formula & space group & case & functional & remark & result \\
\hline
the gas-phase dissociative electron attachment e⁻ + S(NMe2)2 → S(NMe2) + NMe2⁻ & - & - & ωB97M-V//ωB97X-D3(BJ) & not checked against measurements & thermochemical threshold at 0 K 1.60 eV \\
InGaZnO$_4$ (amorphous, bare surface) & - & reaction ZrCl4 → ZrCl3* + Cl* (dissociative adsorption), 1.16 nm² cell & RPBE//r²SCAN+rVV10 & r2SCAN+rVV10 missed its lab check on barriers; one patch of a glass that a learned potential made & ΔE‡ relative to the adsorbed reactants 0.43 eV; relative energy of the TS (separated reactants = 0) -1.09 eV; E$_a$,rev 0.02 eV \\
wurtzite AlN & - & Zr$_{Al}$–Zn$_{Al}$ center, charge +1, spin 1/2, about Cs symmetry, nucleus: Al with 4 N at 1.87 to 1.90 Å, 1.9 Å from the atom with the most spin & hybrid DFT (HSE06) & - & ²⁷Al quadrupolar coupling constant 4.66 MHz; asymmetry parameter of the electric-field-gradient (EFG) tensor 0.47; spin-up minus spin-down electron count in the atom's Voronoi cell -0.002 electrons; s contribution to the site's PAW-sphere spin magnetisation -0.003 electrons; spin-up minus spin-down p occupation in the atom's PAW sphere -0.004 electrons; d-orbital spin population in the atom's PAW sphere 0.003 electrons \\
hexagonal Ti$_2$AlN & No. 194 & point defect C$_{i}$, most stable site, C takes a site of N and pushes that atom out, C next to 6 Ti, host N displaced off the lattice sites & DFT (r2SCAN) & - & QTAIM atomic charge q(C) -2.02 e; volume of the C atom's Bader basin 12.6 Å^3 \\
4H-SiC & - & Sc$_{Si}$–Sc$_{Si}$ center, on the quasi-cubic site of Si and the quasi-cubic site of Si, net spin 1 μB at charge -1 and 0 μB at charge -2 & DFT (r2SCAN) & the pair isn't bound at some charges; such energies were too low in their lab check & vertical optical emission energy, conduction band to defect, charge -1 before capture 1.67 eV; vertical defect-to-conduction-band transition energy, initial charge -2 2.11 eV; E$_{em}$^vert (h⁺ capture, initial q = -2) 0.50 eV; vertical excitation energy from the VBM to the defect level, initial charge state -1 0.93 eV \\
hydroxylated α-cristobalite SiO$_2$(101) (single silanols, 4.9 OH/nm²) & - & those unreacted O-H bonds that were held in place (4 per cell) around the step O-H* + Mo(NMe2)4 → O-Mo(NMe2)3* + HNMe2, 1.6 nm² cell & finite-field PBEsol & not checked against measurements; each bond is taken as a local mode & ΣI_IR of their stretches (before the step, E ∥ surface normal) 24 km/mol \\
pristine (010) facet of β-phase Ga$_2$O$_3$ & - & C atom (in C6H16NSi; bonded to 3 H and C; one of 4 alike) of reacted SiH3(NiPr2) (split into C6H16NSi (on Ga and O) and H (on Ga)), coverage 0.73 per nm² & r²SCAN ΔSCF on r²SCAN+rVV10 geometries & not checked against measurements; the surface is metastable, as it has a lower form; other products may be lower & ΔE$_B$(C 1s) relative to C coordinated by 3 H and one C in SiH$_3$(NiPr$_2$) gas 0.48 eV; initial-state contribution to the C 1s core-level shift relative to C bonded to 3 H and C in gas-phase SiH$_3$(NiPr$_2$) 1.38 eV; core-hole screening contribution to the C 1s binding energy shift with respect to C bound to 3 H and another C in gaseous SiH$_3$(NiPr$_2$) -0.90 eV \\
diamond cubic Si & - & point defect Sr$_{Si}$, charge +1, 1 unpaired electron, Sr relaxed off the site, no free-carrier scattering, 1e20 defects/cm³ & HSE06 (partly with r²SCAN force constants) + T-matrix and Boltzmann transport & the same calculation in r2SCAN missed its lab check on dopants that give free carriers; leaves out scattering by the defect's spin or reorientation; rough, as its spin state depends on the k-points; rough, as an atom is too loosely held to be harmonic & lattice thermal conductivity at 300 K with defect scattering from the mass difference only 97.1 W/(m K); κ$_L$ (300 K, defect IFC perturbation only) 59.6 W/(m K) \\
h-BN & P63/mmc & Si on B's site next to Si on B's site, at the measured lattice, charge +1, spin 1/2, about C1 symmetry, nucleus: B with 3 N at 1.43 to 1.46 Å, 2.63 Å from the atom with the most spin & hybrid DFT (HSE06) & in a test radical the isotropic part was over 25% off the all-electron value & a$_{iso}$(¹¹B) -1.58 MHz; ¹¹B anisotropic hyperfine constant b (A∥ = a + 2b) 0.58 MHz \\
bare (-111) surface of monoclinic ZrO$_2$ & - & reaction ZnEt2 → ZnEt* + Et* (dissociative adsorption), 1.33 nm² cell & rev-vdW-DF2//r²SCAN+rVV10 & not checked against measurements & adsorption energy prior to reaction (negative values indicate binding) -1.15 eV; E(product) − E(separated reactants) -0.57 eV; E$_{product}$ − E$_{separated}$ reactants at the lowest-energy site found -0.80 eV \\
Sb substituting for Si at the coincidence interface of Si-terminated NiSi2(111) with Si-terminated 3C-SiC(111) & - & one solute atom per 1.13 nm², matched at 9:13 surface cells, rotated by 13.9°, SiC strained by 2.9% and 2.9% & DFT (r2SCAN) & this method missed its lab check; an idealized interface, with no sites tried inside the SiC; the conductor would break within itself first; includes a transfer of charge that parted faces wouldn't have & Rice-Wang embrittlement energy per solute atom, signed negative for embrittlers and positive for cohesion enhancers, solute ending up on the SiC fracture surface -2.65 eV; change in work of separation per unit area, solute on the SiC fracture surface -0.38 J/m² \\
amorphous GaZnO_x (Ga/Zn = 1/5) & - & O atom (bonded to 1 Ga and 3 Zn; to 1 Ga and 2 Zn without the defect; 3.03 Å from the defect) at an O vacancy with one H 2.5 Å away (charge -1; as H on metal; the missing O was bonded to 1 Ga and 3 Zn; the metals nearest to the vacant site are Ga at 1.6 Å, Zn at 1.6 Å, Zn at 1.7 Å, Zn at 2.5 Å and Ga at 3.2 Å) & LAK on r²SCAN geometries & such values missed their lab check; a learned potential made the glass; metals trap two of the electrons, and in HSE06 such forms are almost never as stable as charge +1 & oxygen-17 quadrupolar coupling C_Q 2.84 MHz \\